Calculated properties

| compound | symmetry | experimental value | theory | remark | result |
|---|---|---|---|---|---|
| GaCo3Fe2 | P-3m1, #164 | - | DFT-PBEsol | - | elastic constant C13 114.7 GPa; elastic constant C33 418.0 GPa; elastic constant C44 89.56 GPa; largest spin moment on one atom 2.802 μB; Poisson's ratio (Hill average) 0.292; longitudinal speed of sound in a polycrystal 6.289 km/s |
| Mg2Ge3O8 | P63mc, #186 | - | DFT-PBEsol | - | elastic constant C13 85.03 GPa; elastic constant C33 190.1 GPa; elastic constant C44 49.96 GPa; Poisson's ratio (Hill average) 0.296 |
| BaBi2O4 | R-3m | - | rVV10 | - | elastic constant C13 35.00 GPa; elastic constant C33 71.87 GPa; elastic constant C44 11.43 GPa; Poisson's ratio (Hill average) 0.402 |
| Fe6SiGe2 | P-62m, #189 | - | DFT-r2SCAN | - | elastic constant C13 137.8 GPa; elastic constant C33 205.7 GPa; elastic constant C44 91.26 GPa; largest spin moment on one atom 2.658 μB; Poisson's ratio (Hill average) 0.331; longitudinal speed of sound in a polycrystal 5.843 km/s |
| Zn3CdSe2Te2 | R3m, #160 | - | DFT-PBEsol | - | elastic constant C13 33.29 GPa; elastic constant C33 97.07 GPa; elastic constant C44 18.92 GPa; Poisson's ratio (Hill average) 0.318; longitudinal speed of sound in a polycrystal 3.828 km/s; transverse speed of sound in a polycrystal 1.979 km/s |
| Ti4CrAlC2 | P-6m2 | - | DFT-r2SCAN | - | elastic constant C13 46.30 GPa; elastic constant C33 229.1 GPa; elastic constant C44 81.85 GPa; largest spin moment on one atom 3.135 μB; Poisson's ratio (Hill average) 0.183; longitudinal speed of sound in a polycrystal 7.579 km/s |
| AlB2-type Zn2Sc | - | - | DFT-PBEsol | - | elastic constant C13 52.52 GPa; elastic constant C33 111.3 GPa; elastic constant C44 53.26 GPa; Poisson's ratio (Hill average) 0.231; longitudinal speed of sound in a polycrystal 5.289 km/s; transverse speed of sound in a polycrystal 3.130 km/s |
| GaMnGe | P4/nmm, #129 | ordered moment = 1.66 μB (Cu2Sb type, for Mn, M(I) site) | DFT-r2SCAN | - | elastic constant C13 27.58 GPa; elastic constant C33 191.9 GPa; elastic constant C44 61.68 GPa; largest spin moment on one atom 3.308 μB; Poisson's ratio (Hill average) 0.113; longitudinal speed of sound in a polycrystal 4.128 km/s |
| AlRuSrO6 | P312, #149 | - | DFT-PBEsol | - | elastic constant C13 60.04 GPa; elastic constant C33 110.8 GPa; elastic constant C44 38.93 GPa; largest spin moment on one atom 0.481 μB; Poisson's ratio (Hill average) 0.325; longitudinal speed of sound in a polycrystal 5.868 km/s |
| NiCo5 | P-62m, #189 | - | DFT-PBEsol | - | elastic constant C13 134.8 GPa; elastic constant C33 466.3 GPa; elastic constant C44 109.4 GPa; largest spin moment on one atom 1.629 μB; Poisson's ratio (Hill average) 0.288; longitudinal speed of sound in a polycrystal 6.541 km/s |
| RbK4CuSb2 | R-3m | - | DFT-PBEsol | - | elastic constant C13 4.74 GPa; elastic constant C33 42.12 GPa; elastic constant C44 1.40 GPa; Poisson's ratio (Hill average) 0.354 |
| FeCo8Ni3 | P-31m | - | DFT-PBEsol | - | elastic constant C13 129.6 GPa; elastic constant C33 443.1 GPa; elastic constant C44 94.30 GPa; largest spin moment on one atom 2.421 μB; Poisson's ratio (Hill average) 0.295; longitudinal speed of sound in a polycrystal 6.422 km/s |
| AuYSi | P-6m2, #187 | - | DFT-PBEsol | doubtful: it relaxed to a cell whose proportions differ from the given one's by over 8% | elastic constant C13 86.14 GPa; elastic constant C33 72.44 GPa; elastic constant C44 62.91 GPa; Poisson's ratio (Hill average) 0.286; longitudinal speed of sound in a polycrystal 4.229 km/s; transverse speed of sound in a polycrystal 2.316 km/s |
| Co3Fe13 | P4/mmm, #123 | - | DFT-r2SCAN | - | elastic constant C13 153.3 GPa; elastic constant C33 274.5 GPa; elastic constant C44 123.9 GPa; largest spin moment on one atom 2.849 μB; Poisson's ratio (Hill average) 0.293; longitudinal speed of sound in a polycrystal 6.269 km/s |
| FrYPo2 | P63/mmc | - | DFT-PBEsol | - | elastic constant C13 17.89 GPa; elastic constant C33 51.34 GPa; elastic constant C44 17.65 GPa; Poisson's ratio (Hill average) 0.266 |
| ZnHgMg2S4 | R3m, #160 | - | DFT-PBEsol | - | elastic constant C13 43.76 GPa; elastic constant C33 107.1 GPa; elastic constant C44 16.34 GPa; Poisson's ratio (Hill average) 0.358 |
| La3CrAl3Ge2 | P-62m | - | DFT-PBEsol | - | elastic constant C13 56.92 GPa; elastic constant C33 154.9 GPa; elastic constant C44 80.04 GPa; largest spin moment on one atom 2.756 μB; Poisson's ratio (Hill average) 0.213; longitudinal speed of sound in a polycrystal 5.004 km/s |
| Pd4Cr | I4/m, #87 | - | DFT-PBEsol | not the ground state | elastic constant C13 163.2 GPa; elastic constant C33 230.9 GPa; elastic constant C44 88.59 GPa; largest spin moment on one atom 2.874 μB; Poisson's ratio (Hill average) 0.349; longitudinal speed of sound in a polycrystal 4.939 km/s |
| Ni5Pd2Fe | I4/mmm, #139 | - | DFT-r2SCAN | - | elastic constant C13 166.4 GPa; elastic constant C33 260.3 GPa; elastic constant C44 119.9 GPa; largest spin moment on one atom 3.197 μB; Poisson's ratio (Hill average) 0.309; longitudinal speed of sound in a polycrystal 5.715 km/s |
| Ni2CuIn | I4/mmm | - | DFT-PBEsol | - | elastic constant C13 147.7 GPa; elastic constant C33 200.2 GPa; elastic constant C44 93.22 GPa; Poisson's ratio (Hill average) 0.337; longitudinal speed of sound in a polycrystal 5.051 km/s; transverse speed of sound in a polycrystal 2.503 km/s |
| Zn6CdTe7 | R3m, #160 | - | DFT-PBEsol | - | elastic constant C13 29.02 GPa; elastic constant C33 90.51 GPa; elastic constant C44 19.16 GPa; Poisson's ratio (Hill average) 0.303 |
| ZnRhRuTi | P4mm, #99 | - | DFT-PBEsol | - | elastic constant C13 159.7 GPa; elastic constant C33 310.1 GPa; elastic constant C44 84.56 GPa; Poisson's ratio (Hill average) 0.319; longitudinal speed of sound in a polycrystal 5.884 km/s; transverse speed of sound in a polycrystal 3.033 km/s |
| MoGeO4 | I41md, #109 | - | DFT-PBEsol | - | elastic constant C13 151.5 GPa; elastic constant C33 518.2 GPa; elastic constant C44 117.5 GPa; Poisson's ratio (Hill average) 0.289; longitudinal speed of sound in a polycrystal 7.758 km/s; transverse speed of sound in a polycrystal 4.224 km/s |
| Nb2CrFe3 | P63/mmc | - | DFT-PBEsol | - | elastic constant C13 169.8 GPa; elastic constant C33 369.5 GPa; elastic constant C44 90.13 GPa; largest spin moment on one atom 0.721 μB; Poisson's ratio (Hill average) 0.323; longitudinal speed of sound in a polycrystal 6.550 km/s |